First-principles data

r2SCAN+rVV10 gives Br/Ag(111) with 4.6 Br atoms nm⁻² adsorbed on the originally clean surface (0.86 nm^2 surface supercell) (remark: from a provisional projection) a mean ICOHP per Br–Ag bond for Br adsorbed in an fcc hollow and coordinated to 3 Ag of -0.93 eV and an ICOBI_avg(Br–Ag) for fcc-hollow Br adatoms each bound to 3 Ag of 0.16.